{"formula": "monoclinic Na₃CrH₆", "sg": "C2/m", "case": "(001) in-plane biaxial strain of -1%", "xc": "PBEsol", "net magnetic moment μ [μB per atom]": 0.30}
{"formula": "cubic N", "sg": "Pa3̄", "xc": "r²SCAN+D3(BJ)", "remark": "doubtful: two programs disagree under rev-vdW-DF2", "atomic volume [A^3/atom]": 19.7}
{"formula": "ordered TiSe₀.₇₅Te₁.₂₅", "case": "isolated sheet", "xc": "LDA", "N(E) within ~0.2 eV of E_F [states/eV per atom]": 0.441}
{"formula": "monoclinic C₂H₈IN", "sg": "C2/m", "xc": "r²SCAN+D3(BJ)", "min. H–1NN distance [Å]": 1.040, "first-shell H bond distance (max.) [Å]": 1.088}
{"formula": "MgZnSSe", "sg": "P2/m", "xc": "SOGGA11", "E_form [eV atom⁻¹]": -0.93}
{"formula": "tetragonal Co₂PtNi₂Al₅", "sg": "P4mm", "xc": "SevenNet-l3i5 (machine-learned potential)", "compression modulus [GPa]": 169}
{"formula": "monoclinic C₂H₈CdI₂N₄Se₂", "sg": "P2₁/c", "case": "in the C₂H₈CdI₂N₄S₂ lattice", "xc": "rVV10", "computed E_g (direct) [eV]": 2.600}
{"formula": "tetragonal Cs₂CuH₄", "sg": "I4/mmm", "xc": "PBEsol", "E_form [eV atom⁻¹]": -0.04}
{"formula": "tetragonal PtPd₃Ni₄", "sg": "I4/mmm", "case": "(001) in-plane biaxial strain of +3%", "xc": "PBEsol", "net magnetic moment μ [μB per atom]": 0.53}
{"formula": "orthorhombic AlAsO₄", "sg": "Cmcm", "xc": "BLYP", "remark": "doubtful", "hole effective mass (harmonic mean over directions) [mₑ]": 2.970}
{"formula": "MnTcF6", "sg": "Fm-3m", "case": "spins ferromagnetic", "xc": "r²SCAN", "E_form [eV atom⁻¹]": -2.67}
{"formula": "trigonal MgHfN₂", "sg": "P3m1", "xc": "LDA", "compression modulus [GPa]": 190}